Simulation summary

formula, space group, case, method, remark, result
Al3 Ga1 P4, P-43m, "substitutional Ce impurity at the Ga site, an ordered alloy, with the pure elements as reservoirs", rev-vdW-DF2 with HSE06 band edges, not converged with the cell's size; not checked against measurements, "formation energy with the Fermi level at midgap 0.84 eV; energetically most favorable charge state, Fermi level halfway between VBM and CBM 0.00 e"
zinc-blende ZnS, -, "substitutional Sn impurity at the Zn site, with the pure elements as reservoirs", rev-vdW-DF2 with HSE06 band edges, not checked against measurements, "formation energy with the Fermi level at midgap 2.37 eV; energetically most favorable charge state, Fermi level halfway between VBM and CBM 0.00 e"
Mg1 O2 Zn1, Pmc21, "substitutional Sn impurity at the Zn site, an ordered alloy, with the pure elements as reservoirs", HSE06 hybrid DFT, not checked against measurements, "formation energy with the Fermi level at midgap 0.41 eV; energetically most favorable charge state, Fermi level halfway between VBM and CBM 2 e; energy of formation for net charge +2 with the electron chemical potential at the VBM -3.45 eV; energy of formation for net charge +1 with the electron chemical potential at the VBM -0.59 eV; energy of formation for net charge 0 with the electron chemical potential at the VBM 2.48 eV"
In3AlAs4, P-43m, "vanadium (V, which isn't a vacancy) on Al's site, an ordered alloy, with the pure elements as reservoirs", rev-vdW-DF2 with HSE06 band edges, not checked against measurements, "formation energy with the Fermi level at midgap 1.51 eV; energetically most favorable charge state, Fermi level halfway between VBM and CBM 0.00 e"
Mg3CdTe4, P-43m, "Pt on Mg's site, an ordered alloy, with the pure elements as reservoirs", rev-vdW-DF2 with HSE06 band edges, not checked against measurements, "formation energy with the Fermi level at midgap 3.34 eV; energetically most favorable charge state, Fermi level halfway between VBM and CBM 0.00 e"
O4 Sn1 Zn2, P4122, "substitutional Zr impurity at the Zn site, on the 4a site with 6 O neighbours at a mean 2.13 Å, with the pure elements as reservoirs", r²SCAN with HSE06 band edges, not checked against measurements, "formation energy with the Fermi level at midgap -6.21 eV; energetically most favorable charge state, Fermi level halfway between VBM and CBM 2 e"
Al1 Ga1 Sb2, P-4m2, "substitutional Ni impurity at the Al site, an ordered alloy, with the pure elements as reservoirs", r²SCAN+rVV10 with HSE06 band edges, not checked against measurements, "formation energy with the Fermi level at midgap 1.55 eV; energetically most favorable charge state, Fermi level halfway between VBM and CBM -1 e"
A-La2O3, -, "substitutional Ca impurity at the La site, with the pure elements as reservoirs", rev-vdW-DF2 with HSE06 band edges, not checked against measurements, "formation energy with the Fermi level at midgap 1.67 eV; energetically most favorable charge state, Fermi level halfway between VBM and CBM -1 e"
rhombohedral BaTiO3, R3m, "Cd on Ba's site, with the pure elements as reservoirs", rev-vdW-DF2 with HSE06 band edges, not checked against measurements, "formation energy with the Fermi level at midgap 5.47 eV; energetically most favorable charge state, Fermi level halfway between VBM and CBM 0.00 e"
cubic CaF2, -, "substitutional Ba impurity at the Ca site, with the pure elements as reservoirs", r²SCAN with HSE06 band edges, not checked against measurements, "formation energy with the Fermi level at midgap 1.01 eV; energetically most favorable charge state, Fermi level halfway between VBM and CBM 0.00 e"
Al8 As7 Sb1, F-43m, "substitutional vanadium impurity at the Al site, an ordered alloy, on the 16e site with 3 As + 1 Sb neighbours at a mean 2.49 Å, with the pure elements as reservoirs", rev-vdW-DF2 with HSE06 band edges, not checked against measurements, "formation energy with the Fermi level at midgap 1.70 eV; energetically most favorable charge state, Fermi level halfway between VBM and CBM 0.00 e"
Al3 As4 In1, P-43m, "substitutional H impurity at the As site, an ordered alloy, with the pure elements as reservoirs", HSE06 hybrid DFT, not checked against measurements, "formation energy with the Fermi level at midgap 3.28 eV; energetically most favorable charge state, Fermi level halfway between VBM and CBM 0.00 e; energy of formation for net charge +2 with the electron chemical potential at the VBM 1.84 eV; energy of formation for net charge 0 with the electron chemical potential at the VBM 3.28 eV; energy of formation for net charge -1 with the electron chemical potential at the VBM 4.83 eV; energy of formation for net charge -2 with the electron chemical potential at the VBM 6.59 eV"
rock-salt PbSe, -, "substitutional Y impurity at the Pb site, with the pure elements as reservoirs", HSE06 hybrid DFT, a hybrid suits this metal reservoir poorly; not checked against measurements, "formation energy with the Fermi level at midgap -3.91 eV; energetically most favorable charge state, Fermi level halfway between VBM and CBM 1 e; energy of formation for net charge +1 with the electron chemical potential at the VBM -4.27 eV"
Mg1 Se2 Zn1, P-4m2, "substitutional Ni impurity at the Mg site, an ordered alloy, with the pure elements as reservoirs", rev-vdW-DF2 with HSE06 band edges, not checked against measurements, "formation energy with the Fermi level at midgap 2.94 eV; energetically most favorable charge state, Fermi level halfway between VBM and CBM 0.00 e"
orthorhombic Sb2Se3, Pnma, "substitutional vanadium impurity at the Sb site, on the 4c site with 5 Se neighbours at a mean 2.84 Å, with the pure elements as reservoirs", r²SCAN+rVV10 with HSE06 band edges, not checked against measurements, "formation energy with the Fermi level at midgap -0.94 eV; energetically most favorable charge state, Fermi level halfway between VBM and CBM 0.00 e"
Hf1 O4 Zr1, P-1, "substitutional Rh impurity at the Hf site, an ordered alloy, with the pure elements as reservoirs", HSE06 hybrid DFT, a hybrid suits this metal reservoir poorly; not checked against measurements, "formation energy with the Fermi level at midgap 9.07 eV; energetically most favorable charge state, Fermi level halfway between VBM and CBM -1 e; energy of formation for net charge +1 with the electron chemical potential at the VBM 9.08 eV; energy of formation for net charge 0 with the electron chemical potential at the VBM 10.02 eV; energy of formation for net charge -1 with the electron chemical potential at the VBM 11.79 eV; energy of formation for net charge -2 with the electron chemical potential at the VBM 15.85 eV"